| Compound | Case | Theory | Remark | Result |
|---|---|---|---|---|
| gaseous SnHBr | name: bromohydridotin | binary-encounter-Bethe (BEB) theory on G0W0 levels//ωB97X-D3(BJ) | this method missed its lab check | peak electron-impact TICS 9.75 Å² |
| gaseous P(NH2)3 | name: triaminophosphine | binary-encounter-Bethe (BEB) theory on Hartree-Fock orbitals with an ωB97M-V threshold | this method missed its lab check | peak electron-impact TICS 11.0 Å² |
| gaseous Mg(OH)(Me-amd) | name: (N,N'-dimethylacetamidinato)(hydroxo)magnesium | binary-encounter-Bethe (BEB) theory on G0W0 levels//ωB97X-D3(BJ) | this method missed its lab check | peak electron-impact TICS 20.4 Å² |
| gaseous Ag(N2) | name: (dinitrogen)silver | binary-encounter-Bethe (BEB) theory on G0W0 levels//ωB97X-D3(BJ) | not checked against measurements | peak electron-impact TICS 8.97 Å²; incident electron energy at maximum ionization cross section 82 eV |
| gaseous WF2Cl3 | name: trichlorodifluorotungsten | binary-encounter-Bethe (BEB) theory on G0W0 levels//ωB97X-D3(BJ) | not checked against measurements | peak electron-impact TICS 16.5 Å²; incident electron energy at maximum ionization cross section 78 eV |
| gaseous SbH2(NEtMe) | name: (ethylmethylamido)dihydridoantimony | binary-encounter-Bethe (BEB) theory on G0W0 levels//ωB97X-D3(BJ) | this method missed its lab check | peak electron-impact TICS 17.1 Å² |
| gaseous CF2 | name: difluorocarbene | binary-encounter-Bethe (BEB) theory on G0W0 levels//ωB97X-D3(BJ) | this method missed its lab check | peak electron-impact TICS 3.93 Å² |
| gaseous BrF5 | name: bromine pentafluoride | binary-encounter-Bethe (BEB) theory on G0W0 levels//ωB97X-D3(BJ) | this method missed its lab check | peak electron-impact TICS 9.20 Å² |
| gaseous Si(OMe)3(dmae) | name: (2-dimethylaminoethoxy)trimethoxysilane | binary-encounter-Bethe (BEB) theory on Hartree-Fock orbitals with an ωB97M-V threshold | this method missed its lab check | peak electron-impact TICS 28.8 Å² |
| gaseous Fe(CO) | name: carbonyliron | binary-encounter-Bethe (BEB) theory on G0W0 levels//ωB97X-D3(BJ) | not checked against measurements; a ground state's spin is unsure | peak electron-impact TICS 7.75 Å²; incident electron energy at maximum ionization cross section 84 eV |
| gaseous SiF3(NHMe) | name: trifluoro(methylamino)silane | binary-encounter-Bethe (BEB) theory on Hartree-Fock orbitals with an ωB97M-V threshold | this method missed its lab check | peak electron-impact TICS 9.40 Å² |
| gaseous Te(SH)2 | name: bis(sulfanyl)tellurium | binary-encounter-Bethe (BEB) theory on Hartree-Fock orbitals with an ωB97M-V threshold | this method missed its lab check | peak electron-impact TICS 13.1 Å² |